Calculated properties

1. aqueous H3P2O7⁻, singlet, protonated at phosphoryl O ×3; ligand, in any protonation state: pyrophosphate: B3LYP-D4/C-PCM with no outer waters length of the O–H bond to the most positive H atom 0.974 angstrom, zero point energy E_ZP 161.7 kJ mol⁻¹
2. [Cu(C₇H₅O₂)(H₂O)₂] dissolved in water, T-shaped, singlet, ligand bound by 1 carboxyl O; ligand, in any protonation state: benzoate: B3LYP-D4/C-PCM with no outer waters length of the O–H bond to the most positive H atom 0.972 angstrom, zero point energy E_ZP 401.0 kJ mol⁻¹, copper coordination number (CN) 3
3. [Sn(HO₂)(OH)₄(H₂O)]- (solvent: water), octahedral, singlet, ligand bound by 1 O, protonated at O; ligand, in any protonation state: peroxide: B3LYP-D4/C-PCM with no outer waters length of the O–H bond to the most positive H atom 0.972 angstrom, zero point energy E_ZP 243.9 kJ mol⁻¹, tin coordination number (CN) 6
4. [RuF₂(OH)(H₂O)₃] dissolved in water, geometry: octahedral, multiplicity: 2: B3LYP-D4/C-PCM with no outer waters length of the O–H bond to the most positive H atom 0.973 angstrom, zero point energy E_ZP 244.0 kJ mol⁻¹, ruthenium coordination number (CN) 6
5. C₃H₄O₄ in water, singlet, protonated at carboxyl O ×2; ligand, in any protonation state: malonate: B3LYP-D4/C-PCM with no outer waters length of the O–H bond to the most positive H atom 0.977 angstrom, zero point energy E_ZP 200.4 kJ mol⁻¹
6. aqueous-phase [Ce(OH)₂(H₂O)₅]+, distorted capped trigonal prismatic, doublet: B3LYP-D4/C-PCM with no outer waters length of the O–H bond to the most positive H atom 0.970 angstrom, zero point energy E_ZP 362.2 kJ mol⁻¹, cerium coordination number (CN) 7
7. [SeO(OH)₂] dissolved in water, singlet trigonal-pyramidal species: B3LYP-D4/C-PCM with no outer waters length of the O–H bond to the most positive H atom 0.977 angstrom, zero point energy E_ZP 77.9 kJ mol⁻¹, selenium coordination number (CN) 3
8. [Cd(C₆H₄O₂)(H₂O)₃] dissolved in water, distorted square pyramidal, singlet, ligand bound by 2 phenolic O; ligand, in any protonation state: catecholate: B3LYP-D4/C-PCM with no outer waters length of the O–H bond to the most positive H atom 0.972 angstrom, zero point energy E_ZP 413.0 kJ mol⁻¹, cadmium coordination number (CN) 5
9. aqueous [Mn(NH3)(H2O)6]²⁺, pentagonal bipyramidal, sextet: B3LYP-D4/C-PCM with no outer waters length of the O–H bond to the most positive H atom 0.971 angstrom, zero point energy E_ZP 475.9 kJ mol⁻¹, manganese coordination number (CN) 7
10. aqueous-phase [Ni(C₂H₃O₂)(H₂O)₅]+, octahedral, triplet, ligand bound by 1 carboxyl O; ligand, in any protonation state: acetate: B3LYP-D4/C-PCM with no outer waters length of the O–H bond to the most positive H atom 0.971 angstrom, zero point energy E_ZP 459.9 kJ mol⁻¹, nickel coordination number (CN) 6
11. aqueous-phase [Al(H₃SiO₄)₂(H₂O)₄]+, octahedral, singlet, ligand bound by 2 O, protonated at O ×6; ligand, in any protonation state: silicate: B3LYP-D4/C-PCM with no outer waters length of the O–H bond to the most positive H atom 0.971 angstrom, zero point energy E_ZP 521.7 kJ mol⁻¹, aluminum coordination number (CN) 6
12. aqueous [Cu(CH3O3S)(H2O)3], roughly tetrahedral, singlet, ligand bound by 1 sulfuryl O; ligand, in any protonation state: methanesulfonate: B3LYP-D4/C-PCM with no outer waters length of the O–H bond to the most positive H atom 0.971 angstrom, zero point energy E_ZP 327.7 kJ mol⁻¹, copper coordination number (CN) 4
13. aqueous [Hf(H2NSO3)(OH)3(H2O)2], distorted octahedral, singlet, ligand bound by 1 sulfuryl O; ligand, in any protonation state: sulfamate: B3LYP-D4/C-PCM with no outer waters length of the O–H bond to the most positive H atom 0.971 angstrom, zero point energy E_ZP 333.1 kJ mol⁻¹, hafnium coordination number (CN) 6
14. triply charged cation [In(CH₅N)(H₂O)₅]³⁺ in water, octahedral, singlet, ligand bound by 1 amine N; ligand, in any protonation state: methylamine: B3LYP-D4/C-PCM with no outer waters length of the O–H bond to the most positive H atom 0.974 angstrom, zero point energy E_ZP 503.7 kJ mol⁻¹, indium coordination number (CN) 6
15. aqueous [NiBr(H2O)5]⁺, octahedral, triplet: B3LYP-D4/C-PCM with no outer waters length of the O–H bond to the most positive H atom 0.972 angstrom, zero point energy E_ZP 326.0 kJ mol⁻¹, nickel coordination number (CN) 6
16. [SnF₂(OH)₄]²⁻(aq), oct., spin mult. 1: B3LYP-D4/C-PCM with no outer waters length of the O–H bond to the most positive H atom 0.969 angstrom, zero point energy E_ZP 141.3 kJ mol⁻¹, tin coordination number (CN) 6
17. [YF₅(H₂O)]²⁻(aq), oct., spin mult. 1: B3LYP-D4/C-PCM with no outer waters length of the O–H bond to the most positive H atom 0.971 angstrom, zero point energy E_ZP 77.8 kJ mol⁻¹, yttrium coordination number (CN) 6
18. [WO(C₂H₂O₃)(OH)₂(H₂O)] dissolved in water, distorted octahedral, singlet, ligand bound by 1 alcohol O and 1 carboxyl O; ligand, in any protonation state: glycolate: B3LYP-D4/C-PCM with no outer waters length of the O–H bond to the most positive H atom 0.971 angstrom, zero point energy E_ZP 261.8 kJ mol⁻¹, tungsten coordination number (CN) 6
19. aqueous [MoF(H2O)5]²⁺, octahedral, quartet: B3LYP-D4/C-PCM with no outer waters length of the O–H bond to the most positive H atom 0.974 angstrom, zero point energy E_ZP 330.1 kJ mol⁻¹, molybdenum coordination number (CN) 6
20. dication [Bi(H₃SiO₄)(H₂O)₇]²⁺ in water, dodecahedral, singlet, ligand bound by 1 O, protonated at O ×3; ligand, in any protonation state: silicate: B3LYP-D4/C-PCM with no outer waters length of the O–H bond to the most positive H atom 0.972 angstrom, zero point energy E_ZP 567.6 kJ mol⁻¹, bismuth coordination number (CN) 8
21. [AuCl₃(H₂O)] dissolved in water, singlet square-planar complex: B3LYP-D4/C-PCM with no outer waters length of the O–H bond to the most positive H atom 0.978 angstrom, zero point energy E_ZP 76.5 kJ mol⁻¹, gold coordination number (CN) 4
22. [NbO(C₄H₄O₆)(OH)₂]- (solvent: water), distorted octahedral, singlet, ligand bound by 1 alcohol OH and 2 carboxyl O, protonated at alcohol O and coordinated alcohol O; ligand, in any protonation state: L-tartrate: B3LYP-D4/C-PCM with no outer waters length of the O–H bond to the most positive H atom 0.972 angstrom, zero point energy E_ZP 316.1 kJ mol⁻¹, niobium coordination number (CN) 6
23. aqueous H2P2O7²⁻, singlet, protonated at phosphoryl O ×2; ligand, in any protonation state: pyrophosphate: B3LYP-D4/C-PCM with no outer waters length of the O–H bond to the most positive H atom 0.972 angstrom, zero point energy E_ZP 131.8 kJ mol⁻¹
24. dication [In(C₄H₄NO₂)(H₂O)₅]²⁺ in water, octahedral, singlet, ligand bound by 1 amide N; ligand, in any protonation state: succinimidate: B3LYP-D4/C-PCM with no outer waters length of the O–H bond to the most positive H atom 0.974 angstrom, zero point energy E_ZP 539.5 kJ mol⁻¹, indium coordination number (CN) 6